the gas-phase protolysis In(CH3)3 + CH3OH → In(CH3O)(CH3)2 + CH4 was studied in r²SCAN-D4//ωB97X-D3(BJ) (remark: the same calculation in ωB97M-V missed its lab check on activation energies), where its activation enthalpy at 298 K (from separated reactants, singlet path) equals 11.0 kJ/mol. The reaction [C5H7O2]* + Ta(NMe2)5 → NMe2* + [C5H7O2]Ta(NMe2)4* (Ta(NMe2)5 = pentakis(dimethylamido)tantalum) at a full inhibitor layer of acetylacetone (enol) (bound by Hacac → C5H7O2* + ½ H2; 2.7 per nm²) on bare (111) face of copper (1.48 nm² supercell, gas pressure 10 Pa) was studied in transition-state theory on optB88-vdW//r²SCAN+rVV10 (remark: not checked against measurements; from a constrained structure, not a true saddle; with estimated vibrations), where its log10 of the rate constant of the reaction from the adsorbed state in s⁻¹ (250 °C) equals 0.8. the gas-phase dissociation HfCpF⁺ → HfF⁺ + Cp was studied in ωB97M-V//ωB97X-D3(BJ) (remark: not checked against measurements; spin-contaminated), where its dissociation energy at 0 K equals 4.89 eV. [Cu(C2H8N2)(OH)] in water (T-shaped, singlet, ligand bound by 2 amine N; ligand, in any protonation state: ethylenediamine) was studied in ωB97M-V/SMD//B3LYP-D4 with 12 explicit outer waters, where its total intrinsic atomic orbital charge on the outer waters equals -0.17 e. Within detailed balance with unit sticking on rev-vdW-DF2, CpH adsorbed on Ni/Si-terminated NiSi(010) (axes b < a < c) (remark: this method missed its lab check on binding energies) is found to have a log10 of the desorption rate constant in s⁻¹ (200 °C) of -5.2, a log10 of the desorption rate constant in s⁻¹ (300 °C) of -1.1 and a log10 of the desorption rate constant in s⁻¹ (400 °C) of 1.8. Within r2SCAN, interstitial H (charge 0; as H on metal; nearest metals Zn at 1.8 Å, Zn at 1.9 Å, Ga at 2.5 Å, Ga at 3.2 Å and Zn at 3.5 Å) in amorphous Ga-Zn-O with Ga:Zn = 1:1 (remark: not checked against measurements; a learned potential made the glass; the structure isn't a minimum in HSE06; this form is never the stable one in HSE06) is found to have a standard deviation of the whole ESR pattern from In, Ga and H hyperfine splittings of 14.6 mT, a standard deviation of the whole ESR pattern from In, Ga and H hyperfine splittings (without the nucleus that adds most) of 1.8 mT and a participation ratio of the spin (as a share of a cell of about 160 atoms) of 0.042. An O atom (bonded to 2 Hf at 1.89 to 2.07 Å with an angle of 144°; 0.0 Å from the defect's centre; 2.0 Å into the amorphous HfO2 from the interface) at an O dangling bond (backed by one Hf) (charge -1; 2.0 Å into the amorphous HfO2 from the interface) in a stack of amorphous HfO2/monolayer MoS2 stack was studied in HSE06 ΔSCF on HSE06+D3(BJ) geometries (remark: atoms' shifts narrowly missed their lab check; one small model of the interface), where its core-level O 1s binding-energy shift (relative to the same atom without the defect) equals -1.55 eV. Within r²SCAN ΔSCF on HSE06 geometries, an O atom (bonded to 2 Si at 1.62 to 1.64 Å with an angle of 157°; 2.1 Å into the amorphous SiO2 from the Si/SiO2 interface at the channel's lower face) in a stack of Al-doped HfO2/SiO2/Si(001) (remark: atoms' shifts narrowly missed their lab check; one small model of the interface) is found to have a core-level O 1s binding-energy shift (relative to the mean line inside the amorphous SiO2 on the channel's upper face) of 0.12 eV. Within r²SCAN+rVV10, w-CdSe with a 180° domain wall on (10-10) (zigzag IDB*, +3% biaxial strain in the c-plane) is found to have a mean bond length of Cd (inside a domain) of 2.673 Å, a mean bond length of Cd (at the wall) of 2.676 Å and a mean bond length of Cd (at the moving wall's transition state) of 2.718 Å. Within r2SCAN, Ta at an interstitial site (Ta_i) in ScAl7N8 (space group Cm) (alloy with an ordered atomic arrangement) (remark: this charge state isn't settled) is found to have a Bader charge of the Ta atom (defect charge +2) of 1.18 e and a Bader charge of the Ta atom (defect charge +1) of 0.68 e. Within r²SCAN on r²SCAN+rVV10 geometries, a surface Ru atom (bonded to O and 9 Ru, and to In of the adsorbate; 1.2 Å below the adsorbate-free surface's top heavy atom; one of 3 alike) beside reacted InMe3 (split into CH3In (on Ru) and 2 × CH3 (on Ru)) on (2×2)-O/Ru(0001) (0.25 ML, hcp hollow) (areal coverage of 0.99 per square nanometer) (remark: other products may be lower) is found to have a Bader charge of Ru (ground state) of 0.15 e and a Bader charge of Ru (with the core hole, counting its charge) of -0.15 e. Within r²SCAN-D4//ωB97X-D3(BJ), gaseous InH2(SiMe3) (name: dihydrido(trimethylsilyl)indium) (remark: not checked against measurements) is found to have a vertical ionization energy of 8.32 eV, an adiabatic ionization energy (the cation is in loosely held pieces) of 6.52 eV, a vertical electron affinity of 0.60 eV, an adiabatic electron affinity of 0.81 eV and an anion vertical detachment energy of 1.33 eV.